First-principles data

DFT (r2SCAN) run on tetragonal ZrOS (P4/nmm) finished: electron DOS effective mass = 0.47 mₑ, Nc at room temperature = 8e+18 cm^-3, CB1–CB2 separation = 0.77 eV, mh = 0.59 mₑ, hole density-of-states effective mass = 1.2 mₑ, 300 K effective density of valence-band states NV = 3.1e+19 cm^-3
DFT (r2SCAN) run on trigonal Rb3Gd(BO3)2 (P-3m1, no. 164) finished: electron DOS effective mass = 0.37 mₑ, Nc at room temperature = 5.7e+18 cm^-3, energy of the next same-spin conduction band above the lowest conduction band = 0.92 eV, spin splitting between the conduction band edges = 0.06 eV, mh = 2.6 mₑ, hole density-of-states effective mass = 4.1 mₑ
r2SCAN+rVV10 run on monoclinic Rb2GeS3 (C2/m, no. 12) finished: electron DOS effective mass = 1.3 mₑ, Nc at room temperature = 3.5e+19 cm^-3, CB1–CB2 separation = 0.74 eV, mh = 3.1 mₑ, hole density-of-states effective mass = 3.0 mₑ, 300 K effective density of valence-band states NV = 1.3e+20 cm^-3
r2SCAN+U run on monoclinic MgMnO(PO4) (Cc, no. 9) finished: electron DOS effective mass = 3.9 mₑ, Nc at room temperature = 1.9e+20 cm^-3, energy of the next same-spin conduction band above the lowest conduction band = 1.19 eV, mh = 3.5 mₑ, hole density-of-states effective mass = 10 mₑ, 300 K effective density of valence-band states NV = 8.1e+20 cm^-3
r2SCAN+rVV10 run on orthorhombic KScP2S6 (Fdd2, no. 43) finished: electron DOS effective mass = 7.9 mₑ, Nc at room temperature = 5.6e+20 cm^-3, CB1–CB2 separation = 0.00 eV, mh = 3.0 mₑ, hole density-of-states effective mass = 6.5 mₑ, 300 K effective density of valence-band states NV = 4.2e+20 cm^-3
r2SCAN+rVV10 run on orthorhombic CsAgUTe3 (Cmcm, no. 63) finished: electron DOS effective mass = 4.1 mₑ, Nc at room temperature = 2.1e+20 cm^-3, energy of the next same-spin conduction band above the lowest conduction band = 0.12 eV, mh = 4.3 mₑ, hole density-of-states effective mass = 7.0 mₑ, 300 K effective density of valence-band states NV = 4.6e+20 cm^-3
r2SCAN+U run on Cu3Fe2(SeO3)6 (P21/c) finished: electron DOS effective mass = 20 mₑ, Nc at room temperature = 2.3e+21 cm^-3, energy of the next same-spin conduction band above the lowest conduction band = 0.00 eV, mh = 33 mₑ, hole density-of-states effective mass = 10 mₑ, 300 K effective density of valence-band states NV = 7.9e+20 cm^-3
DFT (r2SCAN) run on rhombohedral Ba3Ga(BO3)3 (R-3, no. 148) finished: electron DOS effective mass = 0.75 mₑ, Nc at room temperature = 1.6e+19 cm^-3, CB1–CB2 separation = 0.77 eV, mh = 12 mₑ, hole density-of-states effective mass = 14 mₑ, 300 K effective density of valence-band states NV = 1.3e+21 cm^-3